First-principles data

* copper gallium silicide CuGaSi2 [Imm2]: r2SCAN meta-GGA net spin moment 0.00 μB/atom